IrLiS2 (P-3m1) | evGW0 | calculated bandgap energy: 2.11 eV
La2O2Se (P-3m1) | r2SCAN+rVV10 | calculated bandgap energy: 2.72 eV
SrRbCl3 (Cmcm) | G0W0 with spin-orbit coupling | calculated bandgap energy: 8.52 eV
ilmenite-type MnNaCl3 | r2SCAN+U | calculated bandgap energy: 4.55 eV
TaKCl6 (F-43m) | r²SCAN | calculated bandgap energy: 3.03 eV
MnRb2Te2 (Ibam) | HSE | calculated bandgap energy: 3.15 eV
Ta3Li2N5 (C2/m) | r²SCAN | calculated bandgap energy: 0.00 eV
TcCrFeMnO6 (R3) | r2SCAN+U | calculated bandgap energy: 1.39 eV
CaSe (P63/mmc) | r²SCAN | calculated bandgap energy: 2.68 eV [measured: CaSe (phase not stated): band gap 3.85 eV (2 K, indirect, X-Γ)]
PdMgF6 (R-3) | r2SCAN+rVV10 | calculated bandgap energy: 2.50 eV
TlMn2SbTe (P4mm) | r²SCAN | calculated bandgap energy: 0.70 eV
ordered Zr0.5Ti0.5S3 (Pm) | HSE | calculated bandgap energy: 1.47 eV
Ni4Nb3Sb4 (P-43m) | r²SCAN | calculated bandgap energy: 0.00 eV
YbBa2I6 (P-62m) | HSE | calculated bandgap energy: 2.45 eV
In2CaRbP3 (P4_2/mmc) | HSE | calculated bandgap energy: 1.09 eV
KRbCsTe3 (Amm2) | DD-r2SCANH with spin-orbit coupling | calculated bandgap energy: 1.73 eV